[PET-MAD-S 1.6 (machine-learned potential)] InAuSb2 (Cmmm): bulk modulus = 46 GPa